F3NO (P2_1/c, monoclinic), (110)-oriented surface by r²SCAN+rVV10 -> surface formation energy 0.1 J/m2
O4SSi (P2_1/c, monoclinic), (001)-oriented surface by r²SCAN -> surface formation energy 0.0 J/m2
Cu3GeSe4 (I-42m), (110) surface by r²SCAN -> surface formation energy 0.5 J/m2
Sr2Ni5Ge3 (R-3m), (0001) surface, another cut, no spin by r²SCAN -> surface formation energy 1.1 J/m2
Ag2Se4TiZn (I-42m, tetragonal), (101)-oriented surface by r²SCAN (remark: perhaps lowered by a distortion) -> surface formation energy 0.3 J/m2
GeRh3Sn2 (P-62m, hexagonal), (10-10)-oriented surface by r²SCAN -> surface formation energy 1.5 J/m2
ordered Mg0.5Hg0.5SnAs2 (I-4, tetragonal), (103)-oriented surface by r²SCAN+rVV10 -> surface formation energy 0.7 J/m2
As2CuLuZn (P2/m, monoclinic), (11-2)-oriented surface by r²SCAN -> surface formation energy 0.7 J/m2
Si3Zr2 (Pmmn, orthorhombic), (110)-oriented surface by r²SCAN -> surface formation energy 1.7 J/m2
TaMo3 (Fm-3m), (111) surface by r²SCAN -> surface formation energy 3.3 J/m2
AgS2Ti (P6_3/mmc, hexagonal), (20-21)-oriented surface by GGA-PBEsol (remark: perhaps lowered by a distortion) -> surface formation energy 0.5 J/m2
AlNaSb4 (Pnma, orthorhombic), (102)-oriented surface by r²SCAN+rVV10 (remark: perhaps lowered by a distortion) -> surface formation energy 0.6 J/m2
Ba3Pd2 (P-3m1, trigonal), (01-13)-oriented surface by r²SCAN -> surface formation energy 0.4 J/m2
BaO3Se (R3m, rhombohedral), (11-20)-oriented surface by r²SCAN -> surface formation energy 0.2 J/m2
Be2SiS4 (I-42m), (100) surface by r²SCAN -> surface formation energy 0.5 J/m2
Ag4CaMg8 (I4/mmm, tetragonal), (101)-oriented surface by r²SCAN -> surface formation energy 0.9 J/m2
AgLaPd4 (Cmmm, orthorhombic), (131)-oriented surface by r²SCAN -> surface formation energy 1.3 J/m2
C2Ga5GeTa10 (Amm2, orthorhombic), (111)-oriented surface by r²SCAN -> surface formation energy 2.5 J/m2
B4NbNi2RuTa2 (Pmm2, orthorhombic), (010)-oriented surface, non-spin-polarized by GGA-PBEsol -> surface formation energy 3.2 J/m2
F6NOSb (P1, triclinic), (1-10)-oriented surface by r²SCAN+rVV10 -> surface formation energy 0.2 J/m2
Hg4Se6Si (C222, orthorhombic), (001)-oriented surface by r²SCAN+rVV10 -> surface formation energy 0.3 J/m2
Pd6ScTi (Fm-3m, cubic), (111)-oriented surface by r²SCAN -> surface formation energy 1.8 J/m2
Hf3P4 (I-43d, cubic), (111)-oriented surface by r²SCAN -> surface formation energy 1.2 J/m2
PON (Pca21), (010) surface by r²SCAN -> surface formation energy 0.0 J/m2
4H-Ge (P6_3/mmc, hexagonal), (11-21)-oriented surface by r²SCAN -> surface formation energy 1.1 J/m2 [observed: Ge (Fd-3m): surface energy = 1.06 J/m² ({111} implied)]
ScMo2C2H (P-3m1, trigonal), (01-11)-oriented surface by r²SCAN -> surface formation energy 2.0 J/m2
CNTa2 (P6_3/mmc, hexagonal), (10-11)-oriented surface by r²SCAN -> surface formation energy 2.7 J/m2
NiPt3Si4 (P2_1/m, monoclinic), (210)-oriented surface, non-spin-polarized by r²SCAN -> surface formation energy 1.4 J/m2
AlHf2O8Ta (I-42m, tetragonal), (105)-oriented surface by GGA-PBEsol -> surface formation energy 1.4 J/m2
Cs6Ge6Tl6Zn (Pa-3, cubic), (111)-oriented surface by r²SCAN -> surface formation energy 0.1 J/m2
Hf2Os2PdPtSb4Zr2 (R3m, rhombohedral), (10-17)-oriented surface by r²SCAN (remark: may be polar) -> surface formation energy 1.7 J/m2
BaLaNb2O3N3 (Pc), (100) surface by r²SCAN -> surface formation energy 1.1 J/m2